First-principles data

monoclinic Ba2CN2Br2 (C2/m, monoclinic), (010) surface plane, 4.6 Å film by HSEsol → computed electronic band gap 4.1 eV
trigonal SnLu2Cl2 (P-3m1, trigonal) by rev-vdW-DF2 → computed electronic band gap 0.0 eV